Simulation summary

When Be3 Ge3 Mn4 O12 S1 in P-43n (for T = 300 K) is calculated with r2SCAN+U, the third-order anharmonic force in classically sampled thermal configurations as a percent of the harmonic force is 16, the 100 × τ$_{4ph}$⁻¹/τ$_{total}$⁻¹ for heat-carrying modes is 5 and the percentage contribution of tunneling to thermal conductivity is 4.
When chromium aluminium carbide in R-3m is calculated with r²SCAN, the d$_{NN}$(Cr–C) is 1.99 Å and the d$_{NN}$(Cr–Al) is 2.73 Å.
When Sr3YbRhO6 in R-3c is calculated with r²SCAN, the magnetic moment per atom is 0.00 μB/atom.
We ran r²SCAN on Bi1 Pt1 Sc1 in F-43m (for T = 600 K) and found that its phonon frequency below which 50% of the heat is carried for a grain size of 100 nm is 55 cm-1 and its phonon frequency below which 90% of the heat is carried for a grain size of 100 nm is 111 cm-1.
We ran r²SCAN on Au1 Gd3 O6 in P-1 (remark: without LO-TO splitting) and found that its ω$_{max}$(Γ) is 635 cm-1.
When Ag1 Cs2 I3 in Pnma is calculated with r2SCAN+rVV10, the c$_v$ at 298 K is 0.197 kJ/(kg K).
We ran r2SCAN+U on F6 Mo1 Sr1 in R-3 and found that its highest phonon frequency ω$_{max}$ is 655 cm-1 and its highest Γ-point LO phonon wavenumber is 655 cm-1.
We ran r2SCAN+SOC on Cu2 Mg1 S2 Se2 Si1 in Fmm2 and found that its undoped thermopower at 900 K with ∇T along a is -522 uV/K, its undoped b-axis Seebeck coefficient at 900 K is -650 uV/K and its thermopower S (undoped, c direction, 900 K) is -750 uV/K.
We ran r2SCAN+SOC on C1 N1 Th1 in C2/m and found that its intrinsic σ/τ at 900 K is 0.0014 ×10¹⁸ per Ω m s.
We ran r²SCAN on Bi1 O6 Pt1 Sb1 in P-31c (for T = 300 K) and found that its third-order anharmonic force in classically sampled thermal configurations as a percent of the harmonic force is 13, its 100 × τ$_{4ph}$⁻¹/τ$_{total}$⁻¹ for heat-carrying modes is 8 and its percentage contribution of tunneling to thermal conductivity is 4.
When Cr1 F7 Rb3 in P4/mbm is calculated with r2SCAN+U (remark: has imaginary modes), the phonon ω$_{min}$ (imaginary modes negative) is -21 cm-1, the highest phonon frequency ω$_{max}$ is 688 cm-1 and the highest Γ-point LO phonon wavenumber is 680 cm-1.
We ran r²SCAN on sinoite (disilicon dinitride oxide) and found that its a-axis thermal pressure coefficient at 300 K is 0.12 MPa/K, its thermal pressure coefficient along the b axis at 300 K is 0.57 MPa/K and its compressive thermal stress along c per unit temperature rise in a fixed cell at 300 K is 0.62 MPa/K.